First-principles data

formula  case  functional  remark  energy change on moving the solute from a substitutional site in bulk Ag to the segregation site [eV]
Ga impurity at the Σ9 (221)[1-10] symmetric tilt grain boundary in face-centered cubic Ag  replacing silver 1.8 Å from the grain-boundary plane, one solute atom for every 0.76 nm²  r2SCAN meta-GGA  this method missed its lab check  -0.03